Computed values

According to harmonic transition-state theory on RPBE//rev-vdW-DF2, the reaction CH3* → CH2* + H* on Si-terminated NbSi2(10-12) precovered with 7.8 CH3 per nm² (simulation cell of 1.53 nm² in the surface plane) (remark: the surface itself rearranges; an adsorbed state may be short-lived; the layer rearranges into a higher form than its reference, and a lower one may exist; may include a further rebuilding of the surface) has a log10 of the reverse rate constant in s⁻¹ at 300 °C, per site at unit coverages of 6.5.
According to LAK ΔSCF on r2SCAN geometries, a Zn atom (neighbours O at 1.93, 1.96, 2.02 and 2.09 Å; nearest metal Zn at 2.74 Å) in amorphous indium zinc oxide with an atomic In:Zn ratio of 1:5 (defect-free, melt-quenched sample 4) (remark: not checked against measurements; a learned potential made the glass) has a ΔE_B(Zn 2p) with respect to the pristine-film Zn average of -0.10 eV.
At the optB88-vdW//rev-vdW-DF2 level, the reaction Si(CH3)3(OH)* → Si(CH3)2(OH)* + CH3* on W(110) (remark: not checked against measurements) shows a ΔE_rxn (species adsorbed separately) of -0.78 eV.
At the HSE06 level, B on Ga's site next to Ga on As's site in zinc-blende GaAs in F-43m (charge +1, spin 1/2, about Cs symmetry, nucleus: Ga with 3 As at 2.44 to 2.47 Å and 1 Ga at 2.57 Å, 2.57 Å from the atom with the most spin, mean of 2 alike) (remark: probably depends on the cell's size) shows an atomic spin population (Voronoi partitioning) of 0.141 electrons, a net s-electron spin within the atom's projector augmented-wave sphere of 0.019 electrons, an atomic p spin population ρ_p (PAW sphere) of 0.101 electrons and an atomic d spin population ρ_d (PAW sphere) of 0.009 electrons.
At the r2SCAN+rVV10//rev-vdW-DF2 level, the surface reaction Rh(CH2CHCH2)3_ads → Rh(CH2CHCH2)2(CH2CHCH)_ads + H_ads on single-crystal Rh(111) (remark: the same calculation in rev-vdW-DF2 missed its lab check; the barrier may be far too high, as the path may not begin at the reactant's lowest pose; it probably has a faster way to split; the slab's lower magnetic state isn't used) shows an E_TS − E_IS, with the adsorbed reactant as initial state of 1.22 eV.
At the rev-vdW-DF2 on r2SCAN+rVV10 geometries level, the reaction Nb-O + H2S → Nb-SH + H-O of one molecule with one Nb-O bond in amorphous-phase Nb2O5 (at the bond with the lowest TS energy found) (remark: barely checked against measurements; a learned potential made the glass; probably about 0.2 eV too low, to judge by coupled cluster on molecules; the search is unsure in glasses with a metal; the molecule may have easier ways to react; the attacked bond doesn't fully break; a higher saddle may lie on the way) shows an activation energy relative to the molecule's lowest-energy state next to the bond of 0.27 eV.
At the r2SCAN level, an O atom (bonded to 2 In and 2 Zn; 3.33 Å from the defect) at an O vacancy (charge +2; the missing O was bonded to 4 Zn; nearest metals Zn at 2.2 Å, Zn at 2.5 Å, Zn at 2.6 Å, Ga at 3.3 Å and Ga at 3.6 Å) in amorphous In-Ga-Zn oxide (In:Ga:Zn = 1:1:2) (remark: not checked against measurements; a learned potential made the glass; without the cell's charged background, about 0.2 eV higher per unit of positive charge; with the core hole its sign may differ) shows an O 1s binding energy shift in the initial-state approximation, relative to the O mean in the pristine film of -0.10 eV and an initial-state O 1s core-level shift (CLS) from the same atom's binding energy in the pristine structure of -0.21 eV.
According to PBEsol at r2SCAN's lattice, a complex of Si substituting for Hf and Zr substituting for Hf in baddeleyite-type hafnium dioxide (charge -1, C1 symmetry, local vibrational mode: the 2nd highest of 2, mainly a stretch of O-Si) (remark: its lab check passed, but had no case like this; may lie within the host's longitudinal optical band) has a harmonic wavenumber ν̃ of 793 cm^-1.
According to r2SCAN, a Zn atom (bonded to 4 O; to 5 O without the defect; 3.57 Å from the defect) at interstitial H (charge -1; as a hydroxyl; nearest metals Zn at 2.2 Å, Zn at 2.4 Å, Ga at 2.4 Å, Zn at 2.7 Å and Zn at 2.8 Å) in amorphous 1:3:6 indium-gallium-zinc oxide (remark: not checked against measurements; a learned potential made the glass; metals trap two of the electrons, and in HSE06 such forms are almost never as stable as charge +1; includes a lasting rearrangement of the glass; without the cell's charged background, about 0.2 eV higher per unit of positive charge; with the core hole its sign may differ) has a Zn 1s binding energy shift in the initial-state approximation, relative to the Zn mean in the pristine film of 0.18 eV and an initial-state Zn 1s core-level shift (CLS) from the same atom's binding energy in the pristine structure of -0.09 eV.
According to PW6B95-D3(BJ)//ωB97X-D3(BJ), the product complex for the gas-phase ligand-exchange reaction Hf(CH3O)4 + GeH4 → HfH(CH3O)3 + GeH3OCH3 (2S+1 = 1) (remark: not checked against measurements) has a relative enthalpy ΔH at 298 K (isolated reactants taken as zero) of 84.7 kJ/mol.
At the HISS level, a vacancy of O next to a vacancy of O in HfZrO4 in Pc (on the O site with 2 Hf + 2 Zr neighbours at a mean 2.19 Å and the O site with 2 Hf + 2 Zr neighbours at a mean 2.19 Å, net spin 1 μB at charge +1 and 0 μB at charge 0, in a metastable form at charge +1) (remark: this method missed its lab check) shows a (+/0) donor level above the valence band of 4.55 eV and a (+/0) donor level below the conduction band of 1.94 eV.
At the HSE06-D3(BJ)//r2SCAN+rVV10 level, the ligand transfer F* + SiHCl(CH3)2 → Cl* + SiHF(CH3)2, which hands Cl to a top Al atom (originally bonded to 4 F and 2 O) on amorphous AlOF (1.39 nm² cell) (remark: r2SCAN+rVV10 missed its lab check on barriers; a more strongly bound state lies off this path; one site of one small amorphous model; the starting site has a lower form) shows an overall barrier height with desorption, max(E_j − E_i) for state j after state i of 1.23 eV.
At the r2SCAN level, an O atom (bonded to 4 In; 2.56 Å from the defect) at interstitial H (charge -1; as H on metal; nearest metals Ga at 1.6 Å, In at 2.9 Å, In at 3.1 Å, Zn at 3.2 Å and In at 3.3 Å) in amorphous In-Ga-Zn oxide (In:Ga:Zn = 10:1:1) (remark: such values missed their lab check; a learned potential made the glass; the structure isn't a minimum in HSE06; usually not the lowest form at this charge) shows a C_Q(¹⁷O) of -2.84 MHz and a quadrupole asymmetry parameter η of 0.43.
At the one-shot HSE06 on r2SCAN+rVV10 orbitals and geometries level, a free-standing ZrO2 slab (parent phase: tetragonal P42/nmc, orientation: (112), cation layers: 8) (planes indexed using lattice constants 3.6, 3.6, 5.2 Å, surface oxygen replaced by NH, 3 on each face of the 37 Å² cell) (remark: not checked against measurements; the bare film is only metastable) shows an energy per O-to-NH exchange on the clean film by reaction with NH3 and loss of H2O (products minus reactants) of 0.856 eV.
At the optB86b-vdW on r2SCAN geometries level, Ir on Mo's site in Mo2C in Pbcn (remark: not checked against measurements) shows an Ir impurity formation energy, referenced to bulk Ir and bulk Mo of 1.22 eV.
At the r2SCAN level, an O atom (bonded to 1 In and 2 Ga; 3.25 Å from the defect) at an O vacancy (charge 0; the missing O was bonded to 3 In; nearest metals In at 1.7 Å, In at 2.0 Å, In at 2.3 Å, Ga at 3.0 Å and Ga at 3.5 Å) in amorphous 3:2:1 indium-gallium-zinc oxide (remark: not checked against measurements; a learned potential made the glass; with the core hole its sign may differ) shows an O 1s binding energy shift in the initial-state approximation, relative to the O mean in the pristine film of 0.05 eV and an initial-state O 1s core-level shift (CLS) from the same atom's binding energy in the pristine structure of 0.09 eV.
According to r2SCAN+rVV10, t-phase HfO2 (space group P42/nmc) with 3.12 cation% Ba and 6.25 cation% Ta (no applied stress, one SQS realization with cell contents Hf29Ta2BaO64) (remark: not checked against measurements; the tetragonal cell is distorted, and is tetragonal only on average) has a shortest lattice parameter of the pseudocubic cell of 5.093 Å, a median of the three pseudocubic lattice parameters of 5.096 Å and a length of the longest pseudocubic cell edge of 5.161 Å.
According to r2SCAN, an added Ni atom in a-MgAl2O4 (q = +1 e, averaged over the simulation cells) (remark: not checked against measurements; a learned potential made the glass) has a migration barrier over 10 Å from the lowest-energy site of 1.74 eV.
At the HSE06 on r2SCAN geometries level, an O atom (bonded to 3 Ga at 1.88 to 1.93 Å) in amorphous gallium zinc oxide with an atomic Ga:Zn ratio of 2:1 (defect-free, melt-quenched sample 5) (remark: such values missed their lab check; a learned potential made the glass) shows a C_Q(¹⁷O) of 6.46 MHz.
At the HISS level, an O vacancy with added H near the interface of SiO2 on Si0.75Ge0.25(001) strained to Si (0.4 Å into the amorphous SiO2 from interface 1) (remark: one site in one model; shallow levels aren't counted; its depth differs with its charge) shows a stable charge state at the VBM of Si0.75Ge0.25 of 1 e and a charge state with the lowest formation energy for E_F at the CBM of Si0.75Ge0.25 of 0.00 e.
According to TASK on r2SCAN+rVV10 geometries, ferroelectric orthorhombic (Pca2_1) Hf0.5Zr0.5O2(001) sandwiched between RuAl(110) electrodes under short-circuit conditions (8 cation planes thick, ordered alloy, CsCl-type RuAl strained to fit the film, abrupt single-domain model, polarization counted from cubic fluorite, with 1/2 O removed and 1/2 N added for each outermost cation at its top interface, polarized toward the top interface) (remark: not checked against measurements) has an n-type Schottky barrier shift at the top interface with respect to the stoichiometric case of -0.01 eV.
According to PBEsol, V at the Σ5 symmetric tilt grain boundary on the (310) plane with [001] tilt axis in fcc Cu (solute concentration at the boundary of 1 atom/0.81 nm²) (remark: only its sign in r2SCAN was checked against measurements) has a free-surface minus interface segregation energy per solute atom (Rice-Wang, negative = embrittling), with the solute at its as-cleaved surface site of 0.91 eV.
At the HSE06 on r2SCAN geometries level, an O atom (bonded to 1 Ga and 2 Zn; 3.36 Å from the defect) at an O vacancy (charge 0; the missing O was bonded to 2 Ga and 1 Zn; nearest metals Zn at 1.5 Å, Ga at 1.6 Å, Ga at 2.5 Å, Zn at 3.0 Å and Ga at 3.3 Å) in amorphous gallium zinc oxide with an atomic Ga:Zn ratio of 1:1 (remark: such values missed their lab check; a learned potential made the glass) shows a C_Q(¹⁷O) of 5.79 MHz.
At the RPBE + harmonic transition-state theory on rescaled r2SCAN geometries and vibrations level, migration of the P interstitial in cubic PtAl2 (platinum dialuminide) in Fm-3m (ground state P on a Pt site with the Pt atom pushed out, 1 bar P2, dilute limit, no compound formation) (remark: not checked against measurements; the lowest interstitial has a host atom off its site, which may take a high barrier to reach; in the undisturbed crystal it would dissolve less, bind to vacancies much more strongly and perhaps move faster; reaching this path from the most stable site may cost more; beyond the dilute limit, so only a formal value) shows a log₁₀ of the permeability Φ (atoms m⁻¹ s⁻¹) at 100 °C of -1.1, a log₁₀ of the permeability Φ (atoms m⁻¹ s⁻¹) at 400 °C of 7.5 and a log₁₀ of the permeability Φ (atoms m⁻¹ s⁻¹) at 800 °C of 11.6.
At the PBEsol on rescaled r2SCAN geometries level, a freestanding 0.71-nm-thick (001)-oriented thin film of tetragonal Al3Ru2 in I4/mmm (5-atomic-layer slab, both surfaces Al-terminated, unrelaxed spacing of 1.26 Å to the subsurface Ru layer, T = 300 K, transport along [110]) (remark: not checked against measurements) shows a ballistic conductance per unit width for a Fermi level shift of -0.2 eV of 5.39 G₀/nm, a ballistic conductance per unit width for a Fermi level shift of -0.1 eV of 4.62 G₀/nm, a ballistic conductance per unit width for a Fermi level shift of +0.1 eV of 4.02 G₀/nm and a ballistic conductance per unit width for a Fermi level shift of +0.2 eV of 3.78 G₀/nm.
According to r2SCAN on HSE06 geometries, Tc substituting for Ga in β-gallia in C2/m (charge +2, spin 1, on the Ga site with 6 O at a mean 2.00 Å, about C1 symmetry, nucleus: Ga with 4 O at 1.81 to 1.93 Å, 3.4 Å from the atom with the most spin) has a nuclear quadrupole coupling constant (NQCC) of gallium-69 of 34.8 MHz and an atomic spin population (Voronoi partitioning) of 0.009 electrons.
According to PBEsol on r2SCAN geometries, Os on W's site in W2C in P-31m (remark: not checked against measurements) has an Os impurity formation energy, referenced to bulk Os and bulk W of 1.19 eV.
According to rev-vdW-DF2//r2SCAN+rVV10, the reaction O-H* + VO(OiPr)3 → O-V(OH)(OiPr)3* (addition across a double bond) on α-cristobalite SiO2(101) with 4.9 single Si-OH groups per nm² (1.63 nm² slab cell) (remark: not checked against measurements) has a ΔE‡ (from the adsorbed state) of 1.07 eV, a ΔE‡ measured from the infinitely separated reactants of -0.14 eV, a reverse barrier of 0.39 eV and an energetic span δE, max(E_j − E_i) with state j after state i of 1.07 eV.
At the RPBE//rev-vdW-DF2 level, MoBr4 adsorbed on Si-terminated Mo3Si(110) precovered with 7.4 Br per nm² (simulation cell of 1.35 nm² in the surface plane) (remark: the same calculation in rev-vdW-DF2 missed its lab check on clean surfaces) shows a ΔE_ads (negative for stable adsorption) of 0.26 eV.
At the r2SCAN level, C at an interstitial site in sapphire (aluminium oxide) (lowest-energy structure taken separately for each charge) (remark: not checked against measurements) shows a relaxation volume ΔV_rel of the 0 charge state of 11.9 Å³, a dE_f/dε for biaxial strain in the (001) plane, tension positive, q = 0 of -352 meV/%, a minimum ∂E_form/∂ε over orientations, uniaxial tension along [100] with lateral relaxation, charge state 0 of -169 meV/% and a dE_f/dε for uniaxial stress ∥ [100] (ε > 0 in tension, q = 0, max. over orientations) of -52 meV/%.
At the LC-ωPBE-D3(BJ)/SMD//B3LYP-D4 level, the cleavage of the Si–O bond by aqueous OH⁻ in the Si(OSiH3)F2-OSiH3 cluster model of SiO2 (6 additional explicit H₂O, etchant at 1 mol L⁻¹, associative reaction path) (remark: this method missed its lab check) shows a Gibbs energy of the third reaction intermediate (adduct) minus the summed Gibbs energies of the individual reactants at 25 °C of 7.7 kJ/mol, a ΔG(TS4) vs. separated reactants (H transfer, 25 °C) of 10.3 kJ/mol, a Gibbs free energy of the fourth intermediate (adduct) relative to the separated reactants at 25 °C of 3.1 kJ/mol, a relative free energy ΔG of the adduct IM5 at 25 °C (separated reactants taken as zero) of 0.7 kJ/mol and a Gibbs energy ΔG of the post-reactive complex relative to the reactants at infinite separation (25 °C) of -36.3 kJ/mol.
At the LAK ΔSCF on r2SCAN geometries level, an O atom (neighbours Ga at 1.90 Å (which has 4 O), Zn at 2.10 Å (4 O), In at 2.22 Å (5 O), In at 2.26 Å (6 O); 2.76 Å from the defect) at an O vacancy (charge +2; the missing O was bonded to 2 In, 1 Ga and 1 Zn; nearest metals Zn at 2.2 Å, In at 2.3 Å, In at 2.3 Å, Ga at 2.9 Å and Ga at 3.2 Å) in amorphous 1:3:2 indium-gallium-zinc oxide (remark: not checked against measurements; a learned potential made the glass; without the cell's charged background, about 0.2 eV higher per unit of positive charge) shows a ΔE_B(O 1s) with respect to the pristine-film O average of 0.09 eV.